Calculated properties

Q: What does r²SCAN+rVV10 give for Sc$_5$Tl$_2$B$_8$ (R$\bar{3}$m, No. 166)?
A: The density is 6.33 g/cm³, the energy above competing phases is 45 meV/atom, the cohesive energy is 5.82 eV/atom and the states at Fermi level is 0.34 per eV per atom.

Task: estimate the r2SCAN result for HfW$_8$Al (C2/m, No. 12).
Answer: energy of formation 0.02 eV per atom

Q: What does r2SCAN give for NaLaYAl7C7 (P3m1)?
A: The bulk modulus is 124 GPa.

Task: estimate the r2SCAN result for TaPtAl (Imma, No. 74).
Answer: volume 15.5 Å³ per atom

Q: What does r²SCAN+rVV10 give for RePd$_2$ (P$\bar{3}$m1, No. 164)?
A: The net moment is 0.00 μB per atom.

Task: estimate the r²SCAN+rVV10 result for CsLaCdTe$_3$ (Cmcm, No. 63).
Answer: energy of formation -1.37 eV per atom

Task: estimate the PBEsol result for hexagonal zirconium monoxide.
Answer: bulk modulus 215 GPa

Q: What does the study of adsorption in HSE06 (starting from r²SCAN's structures) give for the brannerite CeTi$_2$O$_6$(20$\bar{1}$) surface?
A: The adsorption energy of H by HSE06 is -1.30 eV.

Task: estimate the HSE06 result for HoTaO4 (P2/c) (remark: 4f levels left out).
Answer: calculated least direct gap 6.13 eV

Experimentally, MoS2 (P63/mmc) has a formation enthalpy of -275 kJ/mol, or -0.95 eV/atom (298 K).
Task: estimate the r²SCAN+rVV10 result for 2H-MoS2 (P63/mmc).
Answer: energy of formation -1.00 eV per atom

Q: What does r2SCAN give for the chalcopyrite lithium indium telluride(110) surface?
A: The surface energy is 0.34 J/m².

Task: estimate the r2SCAN result for Ba2BiTaO6 (C2/m).
Answer: net moment 0.00 μB per atom